Computed values

La6SiP2Se3 (#12); r2SCAN+rVV10; colour CIELAB (L*) 56; colour CIELAB (a*) -3; colour CIELAB (b*) -9; colour CIELAB (C*) 9
Na2Al2Se3S (C2); r2SCAN+SOC; valence spin splitting 0.00 meV; valence spin splitting coefficient α 0.11 eV Å; conduction spin splitting 0.00 meV
RbCeHgSe3 (Cmcm); r2SCAN+rVV10; magnetic moment 0.00 μB per atom
YPdSb2 (P4/nmm); DFT (r2SCAN); reflectance (450 nm) 48 %; reflectance (550 nm) 42 %; reflectance (633 nm) 56 %; reflectance (650 nm) 58 %
Sc6TeSe3S2 (#12); DFT (r2SCAN); permittivity at 633 nm (ε1) -4.7; permittivity at 633 nm (ε2) 5.8
TiVH4 (#123); DFT (r2SCAN); reflectance (450 nm) 45 %; reflectance (550 nm) 51 %; reflectance (633 nm) 54 %; reflectance (650 nm) 54 %
BaNi2Sb2 (#11); DFT (r2SCAN); states at the Fermi level 0.65 per eV per atom
Ta6FeGa2 (#189); DFT (r2SCAN); field gradient Vzz (Fe) 6.64 ×10²¹ V/m²; field gradient's asymmetry (Fe) 0.00; field gradient Vzz (Ga) 5.84 ×10²¹ V/m²; field gradient's asymmetry (Ga) 0.00; quadrupole coupling size (Ga) 24.1 MHz; highest NQR line (Ga) 12.1 MHz
Ba6Ge5N2 (#59); DFT (r2SCAN); elastic constant (C11) 78.1 GPa; elastic constant (C12) 16.9 GPa; elastic constant (C13) 21.9 GPa; elastic constant (C22) 79.6 GPa; elastic constant (C23) 26.6 GPa; elastic constant (C33) 66.7 GPa
NaAg2CuCl6 (#1); DFT (r2SCAN); electron mass (at 9° from [11−1]) 1.1 m_e; electron mass (at 6° from [1−11]) 7.7 m_e; electron mass (at 22° from [011]) 14 m_e
Mg4Pd2AgAu (#166); DFT (r2SCAN); resistivity times mean free path along worst axis 9.89 ×10⁻¹⁶ Ω m²
K2LiZnF6 (#225); DFT (r2SCAN); absorption of a small sphere in water (400 to 700 nm) 8.2 μm²/μm³; absorption of a small sphere in water (700 to 1350 nm) 16 μm²/μm³
Mo2BC (#63); DFT (r2SCAN); unscreened plasma energy of free electrons 4.87 eV; least unscreened plasma energy over polarisations 3.17 eV; sunlight absorbed by an opaque piece 38 %; daylight through a 10 nm film 12 %; width of hyperbolic range 0.00 eV; mean interband ε2 from 800 to 2500 nm 37
Rb2MoOF5 (#107); r2SCAN+U; field gradient Vzz (Rb) -0.78 ×10²¹ V/m²; field gradient's asymmetry (Rb) 0.15; quadrupole coupling size (Rb) 2.51 MHz; highest NQR line (Rb) 1.26 MHz; field gradient Vzz (Mo) -2.58 ×10²¹ V/m²; field gradient's asymmetry (Mo) 0.00
Rb2ZnTe2 (#72); r2SCAN+rVV10; volume 38.0 Å³ per atom
LaRu2Ge2 (I4/mmm); DFT (r2SCAN); bulk modulus 124 GPa